Computed values

Within optB88-vdW//r²SCAN+rVV10, MoO2Cl2 adsorbed on a full inhibitor layer of butanethiol (bound by BuSH + OH* → C4H9S* + H2O; 2.7 per nm²) on amorphous TiO2 with 4.1 OH per nm² (1.46 nm² cell) (remark: not checked against measurements; one patch of a glass that a learned potential made) is found to have an energy of molecular adsorption, with negative values meaning bound of -1.32 eV.
Isopropoxodimethylaluminium adsorbed on OH-terminated amorphous HfO2 (6.7 OH nm⁻²) (supercell area of 1.19 nm²) was studied in rev-vdW-DF2//r²SCAN+rVV10 (remark: not checked against measurements; includes a rearrangement of the surface; one patch of a glass that a learned potential made), where its energy of molecular adsorption, with negative values meaning bound equals -2.30 eV.
Within HSE06-D3(BJ)//r²SCAN+rVV10, 3-hexyne adsorbed on hydroxylated m-ZrO2(-111) with 4.5 bridging OH/nm² (supercell area of 1.33 nm²) (remark: not checked against measurements) is found to have an energy of molecular adsorption, with negative values meaning bound of -0.95 eV.
H2 adsorbed on a full inhibitor layer of butylphosphonic acid (bound by BuPO3H2 + OH* → PC4H10O3* + H2O; 3.4 per nm²) on amorphous SiO2 with 4.1 OH per nm² (1.45 nm² cell) was studied in optB88-vdW//r²SCAN+rVV10 (remark: r2SCAN+rVV10 missed its lab check on layers' densities and losses; one patch of a glass that a learned potential made; the slab has a lower form), where its energy of molecular adsorption, with negative values meaning bound equals -0.18 eV.
MoO2Cl2 adsorbed on a full inhibitor layer of trichloro(propyl)silane (bound by Si(nPr)Cl3 + H* → SiC3H7Cl2* + HCl; 2.6 per nm²), less one molecule per cell, on amorphous Si3N4, surface groups: 4.3 NH2/nm² + 4.3 NH/nm² (supercell area of 1.16 nm²) was studied in r²SCAN+rVV10 (remark: not checked against measurements; one patch of a glass that a learned potential made; the slab has a lower form), where its energy of molecular adsorption, with negative values meaning bound equals -0.62 eV.
Bis(ethylcyclopentadienyl)ruthenium adsorbed on a full inhibitor layer of acetic acid (bound by AcOH + OH* → C2H3O2* + H2O; 5.7 per nm²) on wurtzite CoO(0001) with 5.7 bridging OH per nm² (a model of cobalt's native oxide) (1.40 nm² cell) was studied in r²SCAN+rVV10 (remark: not checked against measurements), where its energy of molecular adsorption, with negative values meaning bound equals -0.65 eV.
HfCl4 adsorbed on a full inhibitor layer of bis(dimethylamino)dimethylsilane (bound by SiMe2(NMe2)2 + 2 H* → SiC4H13N* + C2H7N; 2.0 per nm²), less one molecule per cell, on OH-terminated a-WO3 (4.1 OH/nm²) as a model for tungsten native oxide (supercell area of 1.46 nm²) was studied in optB88-vdW//r²SCAN+rVV10 (remark: not checked against measurements; one patch of a glass that a learned potential made), where its energy of molecular adsorption, with negative values meaning bound equals -2.02 eV.
Within rev-vdW-DF2//r²SCAN+rVV10, tetrakis(dimethylamido)hafnium adsorbed on a full inhibitor layer of benzenethiol (bound by PhSH → C6H5* + S* + ½ H2; 1.9 per nm²) on bare Ru(0001) (1.57 nm² cell) (remark: not checked against measurements) is found to have an energy of molecular adsorption, with negative values meaning bound of -0.75 eV.
Tricarbonyl(trimethylenemethane)ruthenium adsorbed on a full inhibitor layer of trimethoxy(propyl)silane (bound by Si(nPr)(OMe)3 + H* → SiC5H13O2* + CH4O; 1.6 per nm²) on OH-terminated amorphous Ta2O5 (4.7 OH nm⁻²) (supercell area of 1.27 nm²) was studied in HSE06-D3(BJ)//r²SCAN+rVV10 (remark: not checked against measurements; one patch of a glass that a learned potential made; the slab has a lower form), where its energy of molecular adsorption, with negative values meaning bound equals -0.74 eV.
Within optB88-vdW//r²SCAN+rVV10, tetrakis(tert-butoxo)hafnium adsorbed on a full inhibitor layer of acetic acid (bound by AcOH → C2H3O2* + ½ H2; 6.7 per nm²), less one molecule per cell, on Cu (111), bare (supercell area of 1.48 nm²) (remark: not checked against measurements) is found to have an energy of molecular adsorption, with negative values meaning bound of -1.09 eV.
Bis(tert-butylimido)bis(dimethylamido)molybdenum adsorbed on a full inhibitor layer of 3-hexyne (bound by hexyne → C6H9* + ½ H2; 3.3 per nm²) on Mo (110), bare (supercell area of 1.54 nm²) was studied in rev-vdW-DF2//r²SCAN+rVV10 (remark: not checked against measurements; its electronic state is in doubt), where its energy of molecular adsorption, with negative values meaning bound equals -0.65 eV.
Mo(CO)6 adsorbed on a full inhibitor layer of butanoic acid (bound by nPrCOOH + OH* → C4H7O2* + H2O; 4.5 per nm²) on OH-terminated amorphous Al2O3 (7.2 OH nm⁻²) (supercell area of 1.11 nm²) was studied in rev-vdW-DF2//r²SCAN+rVV10 (remark: not checked against measurements; one patch of a glass that a learned potential made; the slab has a lower form), where its energy of molecular adsorption, with negative values meaning bound equals -0.42 eV.